DFT results

According to N12, ordered Hg0.5Zn0.5S0.5Te0.25Se0.25 [Cm] has a formation enthalpy of -0.31 eV atom⁻¹.
At the DFT (LDA) level, B4 Co1 Fe2 La2 Pt1 [C222] shows a formation enthalpy of -0.53 eV atom⁻¹.
According to DFT (LDA), Ca1 Mg1 Mo2 O12 Te2 [P-4] (remark: doubtful: it includes the strain energy of another functional's geometry) has a formation enthalpy of -2.27 eV atom⁻¹.
According to SCAN, langasite-type La3Ga5SnO14 (remark: doubtful: it includes the strain energy of another functional's geometry) has a formation enthalpy of -2.70 eV atom⁻¹.
According to PET-OMAD-S (machine-learned potential), Cu2 Pt1 Rh1 [R3m] has a formation enthalpy of -0.04 eV atom⁻¹.
According to DFT-r2SCAN, In3 Pd1 Zr12 [P4/mmm] has a formation enthalpy of -0.28 eV atom⁻¹.
According to TM, O1 Si1 Zr3 [Cmcm] (remark: doubtful: it includes the strain energy of another functional's geometry) has a formation enthalpy of -1.66 eV atom⁻¹.
At the AM05 level, Cl6 Nb1 Rb1 [R-3] (remark: doubtful: it includes the strain energy of another functional's geometry) shows a formation enthalpy of -1.45 eV atom⁻¹.